At the HSE level, Li4CaBi2 (R-3m) shows a theoretical smallest direct gap of 1.573 eV.
As measured, unstrained Cu2ZnSiS4 (orthorhombic, wurtzite-derived, Pmn21) has a band gap of 3.04 eV. According to HSE, wurtzite-stannite CZSiS (+1.5% [001] uniaxial strain) has a theoretical band gap of 2.68 eV.
According to DFT-LDA, Ir2 Ru1 W1 (P4/mmm, #123) has a density of states within about 0.2 eV of the Fermi level of 0.506 states/eV per atom and a mean Fermi velocity of 5.500 10⁵ m/s.
According to TASK, Br1 La3 O4 (P4/mmm, #123) has a hole mass (harmonic mean over directions) of 1.828 m_e.
According to r²SCAN-L, S1 Te4 Zn5 (R3m, #160) has a hole mass (harmonic mean over directions) of 0.260 m_e.
At the HSE level, Ca3BeN2O (P4/mmm) shows a bulk modulus of 98 GPa.
According to HSE, RbHS (P21/m) (on the lattice of CsHS) has a theoretical band gap of 3.89 eV.
At the GGA-PBEsol level, Al4 Bi2 In1 P3 (R3m, #160) shows an elastic constant C44 of 24.60 GPa, a Poisson's ratio (Hill average) of 0.299, a longitudinal speed of sound in a polycrystal of 4.450 km/s, a transverse speed of sound in a polycrystal of 2.384 km/s and an elastic Debye temperature of 269.0 K.